Compound & Space group & Case & Functional & Remark & Result \\
\hline
amorphous SiO$_2$ surface model (OH coverage = 4.1 nm⁻²) & - & band of the bend of OH bonded to Si (the lower in wavenumber of 2 such; 2 modes per cell) at the reacting site after the step O-H* + SiMe3(OEt) → O-SiMe2(OEt)* + CH4, cell covering 1.5 square nanometres & r2SCAN+rVV10 & such values missed their lab check in r2SCAN+rVV10; one small patch, and a learned potential made the glass; the product may have lower forms & intensity-weighted mean harmonic frequency 1079 cm-1 \\
am-Al$_2$O$_3$ with a surface OH concentration of 7.2 per nm² & - & C atom (bonded to 3 H and N; one of 4 alike) of intact adsorbed Zr(NEtMe)4, θ = 0.45 nm⁻² & r2SCAN ΔSCF on r2SCAN+rVV10 geometries & not checked against measurements; one small patch, and a learned potential made the glass; the surface is metastable, as it has a lower form; at best metastable, as a reacted form is lower; a bond of the surface opens & C 1s core-level binding-energy shift relative to C bonded to 3 H and N in gaseous Zr(NEtMe)4, averaged over 4 such atoms -0.27 eV; initial-state part of the C 1s shift (relative to C bonded to 3 H and N in gaseous Zr(NEtMe)4, a mean over 4 such atoms) 0.56 eV; final-state (screening) part of the C 1s shift (relative to C bonded to 3 H and N in gaseous Zr(NEtMe)4, a mean over 4 such atoms) -0.83 eV \\
bare Al(111) & - & F atom (in F3S, which has no bond to the surface; bonded to S; F-S 1.68 Å) of reacted SF6 (split into F3S (with no bond to the surface) and 3 × F (on Al)), coverage 0.91 per nm² & r2SCAN ΔSCF on r2SCAN+rVV10 geometries & its lab check passed, but had no case like this; other products may be lower; a charge-transfer final state, so the main line may lie higher & BE(F 1s) relative to the Fermi edge with single-line experimental calibration 684.05 eV \\
HCOOH(ads) → CHOH(ads) + O(ads) on Ru(0001) at a PF$_3$ precoverage of 2.9 nm⁻² & - & 1.02 nm² of surface per periodic cell & harmonic transition-state theory on optB88-vdW//rev-vdW-DF2 & the same calculation in rev-vdW-DF2 missed its lab check on clean surfaces' barriers & 200 °C forward rate constant, log10(k/s⁻¹) 3.6; 300 °C forward rate constant, log10(k/s⁻¹) 5.1; 400 °C forward rate constant, log10(k/s⁻¹) 6.2 \\
Ru(0001)/w-AlN(0001)/Ru(0001) junction in short circuit & - & 8 cation planes thick, hcp Ru strained to fit the film, abrupt single-domain model, with 2/3 N added for each outermost cation at its top interface, polarized away from the top interface, planes counted from the interface that the polarization points away from & r2SCAN+rVV10 & not checked against measurements & polar cation–anion off-centring along the film normal in cation layer 7 0.61 angstrom; polar cation–anion off-centring along the film normal in cation layer 8 0.65 angstrom \\
NiSi & #62 & Cd dissolved, chemical-potential range limited by precipitation of the pure elements or by vacancies forming spontaneously, without other compounds as competing phases & optB86b-vdW on r2SCAN geometries & the same calculation in r2SCAN missed its lab check; this route is in doubt & activation energy for Si-vacancy-mediated diffusion at equilibrium under Ni-rich conditions, referenced to the most stable site 2.24 eV; equilibrium E$_a$ for Si-vacancy-assisted diffusion from the ground-state site, Si-rich 3.22 eV \\
hydroxylated TiO$_2$ (anatase) (001), 4.7 terminal OH/nm^2 & - & reaction O-H* + O-TiF3* → (O)2TiF2* + HF (later ligand exchange; following O-H* + TiF4 → O-TiF3* + HF; the grafted Ti is bonded to one O and one OH of the surface), cell cross-section 1.28 nm² parallel to the surface & HSE06-D3(BJ)//r2SCAN+rVV10 & not checked against measurements & reaction energy to the separated products 0.72 eV; surface reaction energy excluding product desorption 0.42 eV; desorption energy of the gaseous product 0.29 eV \\
transition state in the aqueous cleavage of the Hf-O bond of Hf(OSiH3)2(OH)-OSiH3 (a cluster model of a silicate of Hf) by water & - & 3 further explicit waters, in pure water, hydrolysis; at this point: Hf-O breaks & ωB97M-V/SMD//B3LYP-D4 & - & Wiberg bond order (WBO) of the hafnium–oxygen bond to the leaving group 0.04; central Hf atomic charge (IAO) 1.77 e; partial charge on the leaving oxygen from intrinsic atomic orbital analysis -0.89 e \\
c-In$_2$O$_3$ & - & Mg–N complex (Mg$_{\mathrm{In}}$–N$_{\mathrm{O}}$), ground-state structure at each charge state q & DFT-HSE06 & the supercell may bias an open shell's anisotropy; not checked against measurements & min. slope of formation energy vs. (001) biaxial tensile strain across orientational variants of the defect, q = +1, E$_F$ = VBM -36 meV/%; biaxial strain coefficient of the defect formation energy ((001) plane, tensile positive), highest value over all orientations, charge state +1, Fermi energy at the valence-band edge 62 meV/%; rate of change of the formation energy with uniaxial-stress tensile strain along [110], q = +1, Fermi energy at the valence band edge, lowest value over orientations -17 meV/%; formation energy change per unit tensile strain under [110] uniaxial stress, highest value over orientations, q = +1, E$_F$ at the valence band maximum 59 meV/% \\
3C-SiC (F-43m) with O on 3.12% of the Si sites (1.5×10²¹ cm⁻³) & - & periodic array of neutral dopants, at the undoped r2SCAN lattice, site symmetry mm2, no spin-orbit coupling & TASK on r2SCAN geometries & not checked against measurements & shift upon doping of the lowest component of the split minority-spin CBM 0.174 eV; spectral weight of the lowest component of the split conduction band minimum in the minority-spin channel 57 %; ΔE on doping, 2nd-lowest split CBM level (minority spin) 0.229 eV; minority-spin spectral weight carried by the second-lowest level arising from the splitting of the conduction band minimum (CBM) 32 % \\
amorphous In-Ga-O with In:Ga = 2:1 & - & O atom (neighbours Ga at 1.95 Å (which has 5 O), In at 2.11 Å (6 O), In at 2.22 Å (6 O), In at 2.26 Å (6 O); 2.74 Å from the defect) at interstitial H (charge -1; as H on metal; nearest metals In at 1.9 Å, In at 1.9 Å, Ga at 2.6 Å, In at 3.2 Å and Ga at 3.3 Å) & HSE06 ΔSCF on r2SCAN geometries & not checked against measurements; a learned potential made the glass; usually not the lowest form at this charge; includes a lasting rearrangement of the glass; without the cell's charged background, about 0.2 eV higher per unit of positive charge & O 1s BE shift vs. mean O BE of the defect-free film -0.67 eV \\
ZrO$_2$, tetragonal, S.G. P42/nmc, cation sites 6.25% Mg and 12.5% Nb & - & zero external stress, random alloy modelled by one Zr$_{26}$Nb$_4$Mg$_2$O$_{64}$ SQS & DFT-HSE06 & not checked against measurements; the tetragonal cell is distorted, and is tetragonal only on average & minimum pseudocubic lattice parameter 5.054 angstrom; b$_{pc}$ (a$_{pc}$ ≤ b$_{pc}$ ≤ c$_{pc}$) 5.074 angstrom; longest edge of the pseudocubic cell 5.285 angstrom \\
HfS2 (P-3m1) with P on 2.08% of the S sites (6.2×10²⁰ cm⁻³) & - & bulk layered crystal, periodic array of neutral dopants, at the undoped r2SCAN+rVV10 lattice, no spin-orbit coupling & HSE06 on r2SCAN+rVV10 geometries & not checked against measurements & magnetic moment per impurity atom 1 μ_B; magnetic moment of the phosphorus atom 0.33 μ_B; magnetic moment on the atoms neighboring P 0.04 μ_B \\
RhAl & #221 & interstitial P (P$_{\mathrm{i}}$), 1 bar P2 atmosphere, in the absence of compound formation & RPBE on rescaled r2SCAN geometries & not checked against measurements; the small cell strains the interstitial, raising its energy & log10 of the equilibrium concentration of dissolved P in atoms per host atom at 100 °C -64.8; log10 of the equilibrium concentration of dissolved P in atoms per host atom at 400 °C -37.8; log10 of the equilibrium concentration of dissolved P in atoms per host atom at 800 °C -25.3 \\
alpha-quartz GeO2 & P3121 & Hf on Ge's site next to P on Ge's site, charge +1, C1 symmetry, local vibrational mode: the 5th highest of 9, in a phonon gap & DFT-r2SCAN & - & fraction of the mode's kinetic energy localized on the defect's P atom 0.27; fraction of the mode's kinetic energy on one O atom 1.53 Å from the defect P atom 0.22; fraction of the mode's kinetic energy on one O atom 1.52 Å from the defect P atom 0.17; fraction of the mode's kinetic energy on an O atom 1.55 Å from the defect's P (larger fraction of 2 such atoms) 0.14; kinetic energy distribution (KED) fraction for the more weakly contributing of 2 O atoms located 1.55 Å from the defect P 0.09; mode KE fraction on one nearby Ge 0.02 \\
monoclinic HfO2 & P21/c & Si on Hf's site next to Ti on Hf's site, charge -1, C1 symmetry & DFT-r2SCAN & - & mean Si–O distance (defect Si to 3 O neighbours) 1.651 angstrom; net μ$_{spin}$ 1 μ_B \\
five-coordinate site of α-AlF$_3$(01-12) & - & ligand transfer F* + Ga(CH3)3 → CH3* + GaF(CH3)2, which hands CH3 to a top Al atom (originally bonded to 5 F), simulation cell with a 1.92 nm² cross-section parallel to the surface & r2SCAN+rVV10 & the saddle covers only part of the step & C-Al separation at the saddle point (bond formed in the reaction) 2.34 angstrom; Ga-F separation at the saddle point (bond formed in the reaction) 2.21 angstrom; r(Ga-C) at the TS, bond broken 2.08 angstrom; lower bound on the barrier's imaginary frequency along the reaction coordinate at the transition state 69 cm-1 \\
Ga at the coincidence heterointerface of Cu(111) on Si-terminated 3C-SiC(111) & - & areal solute density 1/0.72 nm⁻², commensurate 13:9 surface cells, θ = 13.9°, ε(SiC) = -1.4%, -1.4% & DFT-r2SCAN & not checked against measurements; an idealized interface, with no sites tried inside the SiC; the conductor would break within itself first & ΔE$_{seg}$^s, bulk Cu substitutional site → Cu fracture surface (negative if segregation is favored) -0.48 eV \\
bare WC(0001), ending in W & - & recoil ejection of W from the surface, 13.21 eV primary knock-on atom W in the topmost position, 3 W–C bonds to the slab, directed along the normal toward vacuum, 0.88 nm² cell, 0 K, one simulation & r2SCAN molecular dynamics & - & E$_{kin}$,⊥ of the W atom at 15.29 fs 10.61 eV; E$_{kin}$,⊥ of the W atom at 30.88 fs 7.52 eV; E$_{kin}$,⊥ of the W atom at 49.08 fs 5.92 eV; E$_{kin}$,⊥ of the W atom at 72.47 fs 4.32 eV; E$_{kin}$,⊥ of the W atom at 98.46 fs 2.86 eV; E$_{kin}$,⊥ of the W atom at 129.66 fs 1.69 eV \\
excess nitrogen atom in a-W$_{36}$Si$_{14}$N$_{50}$ & - & averaged over structural models & r2SCAN on a learned potential's geometries & a learned potential made the glass; too high, as those sites weren't relaxed in DFT & median energy of metastable sites above the most stable site 3.99 eV \\
clean Ta(110) single-crystal surface & - & ordered monolayer of the alkyne C6H10 (R-C≡CH → RCC* + ½ H2, R = butyl), 3.72 molecules per square nanometre, with 2 in the computational cell & rev-vdW-DF2 & this kind of calculation missed its lab check & adlayer thickness from the outermost atom of the uncoated surface to that of the adsorbates, disregarding hydrogen 5.6 angstrom \\
4H-SiC & #186 & F–Ge complex (F$_{\mathrm{C}}$–Ge$_{\mathrm{Si}}$), 4H phase, q = -1, C and Si lattice sites with 4 C–Si distances of 1.88–1.90 Å and 4 Si–C distances of 1.88–1.89 Å, respectively & DFT-r2SCAN & - & q$_{Bader}$(C) for one atom 3.6 Å from the defect center -2.79 e; q$_{Bader}$(Si) for one atom 4.1 Å from the defect center 2.77 e; q$_{Bader}$(Si) for one atom 5.0 Å from the defect center 2.74 e; q$_{Bader}$(C) for one atom 5.5 Å from the defect center -2.79 e; q$_{Bader}$(C) for one atom 5.6 Å from the defect center -2.79 e \\
AlF$_3$* on Al/Ru-terminated RuAl(110) & - & - & RPBE//rev-vdW-DF2 & the same calculation in rev-vdW-DF2 missed its lab check on binding energies & harmonic free energy of adsorption at 10 Pa and 200 °C 0.27 eV; harmonic free energy of adsorption at 10 Pa and 300 °C 0.51 eV; harmonic free energy of adsorption at 10 Pa and 400 °C 0.75 eV \\
N$_2$O adsorbate on Rh(111) precovered with acetylacetonate (acac) at an areal density of 1.9 nm⁻² & - & 1.57 nm² cell, acac: acetylacetonate & rev-vdW-DF2 & this method missed its lab check on clean surfaces & adsorbate binding energy (negative = attractive) -0.64 eV \\
plasma-free ALD of Cu metal on Cu(111) with [CuI]3 and NH$_3$ & - & doses: 10 Pa for 2 s then 100 Pa for 10 s, with 5 s purges & a mean-field microkinetic model on RPBE//rev-vdW-DF2 (worse than guessing on published processes) & this model missed its lab check; growth may be false or begin too cold, as the functionals may put it too far downhill; no growth of Cu & net Cu deposition per ALD cycle at 100 °C 0.00 atoms/nm²; net Cu deposition per ALD cycle at 200 °C 0.00 atoms/nm² \\
dissociation of adsorbed SiH$_2$Cl$_2$ into SiHCl$_2$* and H* on Si-terminated Mo$_3$Si(110) bearing 3.7 PF$_3$ per nm² & - & 1.35 nm² of surface per periodic cell & harmonic transition-state theory on optB88-vdW//rev-vdW-DF2 & the same calculation in rev-vdW-DF2 missed its lab check on clean surfaces' barriers; the layer rearranges into a higher form than its reference, and a lower one may exist & base-10 logarithm of the per-site reverse rate constant in s⁻¹ at 300 °C and unit coverages 9.3; log10 of the probability of reaction per impinging gas molecule at 300 °C, provided the layer does not block it -0.1 \\
monoclinic (P21/c) Hf0.75Zr0.25O2 with Si on 6.25% of the cation sites & - & stress-free, one quasi-random Hf23Zr7Si2O64 cell & DFT-HSE06 & not checked against measurements & minimum pseudocubic lattice parameter 5.112 angstrom; b$_{pc}$ (a$_{pc}$ ≤ b$_{pc}$ ≤ c$_{pc}$) 5.133 angstrom; longest edge of the pseudocubic cell 5.346 angstrom \\
SiHCl2 adsorbed on Si-terminated CoSi2(111) precovered with 1.8 PF3 per nm² & - & 1.12 nm² cell & rev-vdW-DF2 & this method missed its lab check on clean surfaces & energy of formation from HCl(g), SiH$_4$(g) and H$_2$(g) -2.61 eV; change in E$_{ads}$ with respect to the pristine surface (positive = less strongly bound) 0.03 eV \\
gaseous VHEt3 & - & name: triethylhydridovanadium & ωB97X-D3(BJ) & - & largest angle subtended at V by C and H 114 deg \\
the aqueous oxidation of the Si-Si bond of SiHF2-SiH3 (a cluster model of silicon) by HO2⁻ & - & 3 further explicit waters, etchant at 1 mol/L, a second alternative to the lowest path found, multistep oxidation & r2SCAN-D4/SMD//B3LYP-D4 & this method missed its lab check; rough, as a constrained structure stands in for a saddle & activation free energy at 25 °C (largest rise from the reactants or any earlier minimum) 18.5 kJ/mol \\
amorphous 1:1:4 indium-gallium-zinc oxide & - & O atom (bonded to 1 In, 1 Ga and 2 Zn; 3.69 Å from the defect) at an O vacancy holding two H (charge 0; as two H on metals; the missing O was bonded to 2 In and 2 Zn; nearest metals In at 2.0 Å, Zn at 2.1 Å, Zn at 2.2 Å, In at 2.9 Å and Ga at 3.1 Å) & LAK on r2SCAN geometries & such values missed their lab check; a learned potential made the glass & ¹⁷O quadrupolar coupling constant C_Q 2.87 MHz \\
zinc-blende SiGe & F-43m & Ga on Si's site next to interstitial H, an ordered alloy, net spin 1 μB at charge -1 and 0 μB at charge -2, in a metastable form at charge -1 & DD-r2SCAN & one charge is never the lowest (negative U); the pair isn't bound at some charges; depends on the cell's size; from an extrapolated curve; such barriers missed their lab check, and real ones can be far lower & classical hole-capture energy barrier from the crossing of the configuration-coordinate curves, initial charge -2 0.53 eV \\